First-principles data

Within r²SCAN+U, FeBiSbO6 [P312, no. 149] is found to have a 6s orbital population per Bi atom (occupied states) of 1.6, a bismuth 6s band centre (filled states only, Fermi level at zero) of -8.55 eV, a 6p orbital population per Bi atom (occupied states) of 1.2, a bismuth 6p band centre (filled states only, Fermi level at zero) of -4.49 eV, a 3d orbital population per Fe atom (occupied states) of 5.6 and an iron 3d band centre (filled states only, Fermi level at zero) of -5.91 eV. Mg14HfBi [P-6m2] was studied in DFT-r2SCAN, where its 5d orbital population per Hf atom (occupied states) equals 4.1, its hafnium 5d band centre (filled states only, Fermi level at zero) equals -1.05 eV, its 6s orbital population per Bi atom (occupied states) equals 1.9, its bismuth 6s band centre (filled states only, Fermi level at zero) equals -11.50 eV, its 6p orbital population per Bi atom (occupied states) equals 4.7 and its bismuth 6p band centre (filled states only, Fermi level at zero) equals -3.35 eV. Within DFT-r2SCAN, Ba2MgAg3In4 [P-4m2] is found to have a 5p orbital population per Ba atom (occupied states) of 6.0, a barium 5p band centre (filled states only, Fermi level at zero) of -13.74 eV, a 4d orbital population per Ag atom (occupied states) of 9.8, a silver 4d band centre (filled states only, Fermi level at zero) of -4.88 eV, a 5s orbital population per In atom (occupied states) of 1.5 and an indium 5s band centre (filled states only, Fermi level at zero) of -5.29 eV. Within DFT-r2SCAN, Nb3CuC [Cmcm] is found to have a 4d orbital population per Nb atom (occupied states) of 4.2, a niobium 4d band centre (filled states only, Fermi level at zero) of -2.50 eV, a 3d orbital population per Cu atom (occupied states) of 9.6, a copper 3d band centre (filled states only, Fermi level at zero) of -3.55 eV, a 2p orbital population per C atom (occupied states) of 3.2 and a carbon 2p band centre (filled states only, Fermi level at zero) of -4.26 eV. Within DFT-r2SCAN, PtFeV6 [Pm-3, no. 200] is found to have a 3d orbital population per V atom (occupied states) of 4.0, a vanadium 3d band centre (filled states only, Fermi level at zero) of -1.77 eV, a 3d orbital population per Fe atom (occupied states) of 6.7, an iron 3d band centre (filled states only, Fermi level at zero) of -2.50 eV, a 5d orbital population per Pt atom (occupied states) of 8.7 and a platinum 5d band centre (filled states only, Fermi level at zero) of -5.09 eV. Co3CuTl2F12 [P1, no. 1] was studied in r²SCAN+U, where its 3d orbital population per Co atom (occupied states) equals 6.8, its normalized first moment of the occupied Co 3d projected density of states about the VBM equals -4.63 eV, its 2p orbital population per F atom (occupied states) equals 5.7 and its normalized first moment of the occupied F 2p projected density of states about the VBM equals -4.12 eV. C10H16N2S4 [P-1] was studied in r²SCAN+rVV10, where its 2p orbital population per C atom (occupied states) equals 2.8, its normalized first moment of the occupied C 2p projected density of states about the VBM equals -5.39 eV, its 1s orbital population per H atom (occupied states) equals 0.7, its normalized first moment of the occupied H 1s projected density of states about the VBM equals -5.74 eV, its 2p orbital population per N atom (occupied states) equals 3.2 and its normalized first moment of the occupied N 2p projected density of states about the VBM equals -5.73 eV. AuCs3Te2 [R-3c, no. 167] was studied in r²SCAN+rVV10, where its 5p orbital population per Te atom (occupied states) equals 5.1 and its normalized first moment of the occupied Te 5p projected density of states about the VBM equals -0.95 eV.